Task: estimate the DD-r²SCANH with spin-orbit coupling result for BiGeAsO$_6$ in No. 149.
Answer: calculated band gap 4.03 eV

Q: What does r2SCAN give for NaCuIn2S4 in I-42m?
A: The volume per atom is 23.7 Å³ per atom.

Q: What does GW (G₀W₀@r²SCAN) give for In$_2$TeSe$_2$ in No. 9 (start: r²SCAN)?
A: The calculated band gap is 1.85 eV.

As measured, V2O5 (Pmmn) has a cohesive energy of 5.68 eV per atom (atomization enthalpy at 298 K, from measured heats, thermochemical cycle). As measured, V2O5 (rhombic, Pmmn) has a density of 3.357 g/cm³ (291 K).
Task: estimate the r2SCAN result for vanadium(V) oxide in No. 1 (no spin).
Answer: ρ 3.66 g/cm3 and cohesion energy 5.79 eV atom⁻¹

Q: What does r2SCAN give for Lu4ReRu in P4/mmm?
A: The magnetic moment per atom is 0.00 Bohr magnetons per atom.

Q: What does r2SCAN give for sodium metasilicate in No. 36?
A: The ε$_∞$ is 2.33, the frequency of the lowest-lying optical mode is 141 1/cm, the frequency of the highest optical mode at the Γ point (LO–TO splitting included) is 1108 1/cm and the 1/ε$_∞$ − 1/ε_0 is 0.235.

Q: What does HSE06 give for AgGaCl4 in P-42c?
A: The calculated minimum vertical gap between the valence and conduction bands is 4.69 eV.

Task: estimate the PBEsol result for Au$_2$GaAl$_3$ in No. 224.
Answer: volume per atom 18.1 Å³ per atom

Task: estimate the r2SCAN result for wurtz-stannite Li$_2$CdGeO$_4$.
Answer: ε$_∞$ 3.29, frequency of the lowest Γ-point optical mode 72 1/cm, frequency of the highest optical mode at the Γ point (LO–TO splitting included) 801 1/cm and mean polar phonon frequency 256 1/cm

Q: What does a calculation of effective masses (r²SCAN on HSE06's structure, without spin-orbit coupling) give for Mg4ScPS4 in P42/m?
A: The energy separation between the VBM and the opposite-spin valence band edge is 0.00 eV and the average effective mass of the heavier carrier (r2SCAN) is 1.00 mₑ.

Task: estimate the r2SCAN result for Ca3Tl5Sb in P63/mcm.
Answer: volume per atom 29.8 Å³ per atom

Task: estimate the r2SCAN result for BaCaLu$_2$F$_{10}$ in No. 139.
Answer: E$_{form}$ -4.34 eV atom⁻¹